Mo2N3 in Cm, No. 8
functional: r²SCAN
ε2^inter(3 eV): 15
ε2^inter(5 eV): 13

YAu6In in Pmm2
functional: r²SCAN
ε2^inter(3 eV): 8.8
ε2^inter(5 eV): 6.1